Compound	System	Functional	Remark	Energy of segregation from the same kind of site in bulk NiAl to the most stable site (negative if bound) [eV]
Ru-on-Al substitutional defect at a CsCl-type NiAl Σ5 (210)[001] symmetric tilt CSL boundary	solute coverage 1.36 atoms/nm²	RPBE	not checked against measurements	-1.06